W2MoSi6 (space group C222), +1% biaxial strain in the (001) plane
functional: DFT (PBE)
average volume per atom: 13.8 Å³/atom

Cd5S4Se (space group Imm2), +2.4% uniaxial strain along [001]
functional: PET-MAD-S 1.6 (machine-learned potential)
average volume per atom: 26.1 Å³/atom

NbW3 (space group Fm-3m)
functional: DFT (PBEsol)
average volume per atom: 16.0 Å³/atom

I1 Sb1 W1 (space group P6̄m2), at 3 GPa
functional: rev-vdW-DF2
average volume per atom: 23.0 Å³/atom